[B3LYP-D4/C-PCM] first transition state in the aqueous cleavage of the Zn-O bond of Zn(OH)(H2O)2-OZn(OH)(H2O)2 (a cluster model of an oxide of In, Ga, Zn or Sn, such as IGZO or ITO) by two HF, 3 further explicit waters, etchant at 1 mol/L, its parts already together, a path on which the metal first binds the new group; at this point: Zn-F forms: magnitude of the imaginary vibrational frequency = 95 cm-1, angle of the bond being formed to the leaving-group bond = 84 degrees